1. amorphous HfO2 surface at a coverage of 6.7 OH per nm², surface Hf atom (bonded to 6 O, and to O of the adsorbate; 3.3 Å below the adsorbate-free surface's top heavy atom) beside intact adsorbed Si(OEt)4, at a coverage of 0.84/nm²: r2SCAN on r2SCAN+rVV10 geometries (remark: one small patch, and a learned potential made the glass; a bond of the surface opens) Bader charge of Hf (ground state) 2.65 e, Bader charge of Hf (with the core hole, counting its charge) 2.79 e
2. ordered Hf0.5Zr0.5O2 (Pc), point defect Pt(Hf), polar o-phase, (001) planes stacked Hf/Zr/Hf/Zr, q = 0: DFT-r2SCAN Bader charge of Hf (one atom 3.4 Å from the defect's centre) 2.65 e, Bader charge of Hf (one atom 3.6 Å from the defect's centre) 2.65 e, Bader charge of Zr (one atom 3.6 Å from the defect's centre) 2.67 e, Bader charge of O (one atom 3.7 Å from the defect's centre) -1.32 e, Bader charge of Hf (one atom 3.8 Å from the defect's centre) 2.65 e